1. rhombohedral Sr₃Au₈Bi in No. 160: r²SCAN interband imaginary permittivity ε″ at 0.5 eV 65, interband imaginary permittivity ε″ at 0.75 eV 75, interband imaginary permittivity ε″ at 1 eV 61, interband imaginary permittivity ε″ at 1.25 eV 35, interband imaginary permittivity ε″ at 1.5 eV 29, interband imaginary permittivity ε″ at 2 eV 18
2. cubic TiFePdGa in No. 216: r²SCAN interband imaginary permittivity ε″ at 0.5 eV 73, interband imaginary permittivity ε″ at 0.75 eV 40, interband imaginary permittivity ε″ at 1 eV 35, interband imaginary permittivity ε″ at 1.25 eV 27, interband imaginary permittivity ε″ at 1.5 eV 26, interband imaginary permittivity ε″ at 2 eV 20